Formula  Space group  Case  Functional  Result
AlPSe4  I222, No. 23  at 300 K  r2SCAN+rVV10  cubic anharmonic force as a percentage of the harmonic force at classical thermal displacements 16; four-phonon scattering as a percentage of all scattering of heat-carrying phonons 19; Wigner coherence term as a percentage of total κL 4
PbSnS3  Pnma  -  r2SCAN+rVV10  Pb RMS displacement per axis at 0 K 0.040 angstrom; Sn RMS displacement per axis at 0 K 0.038 angstrom; S RMS displacement per axis at 0 K 0.052 angstrom